Ba3Sr5Si16 (Pm) | r²SCAN | crystal density: 3.32 g cm⁻³ | signed distance to the hull of all other phases (positive above): 12 meV/atom | cohesive energy (E_coh): 4.16 eV per atom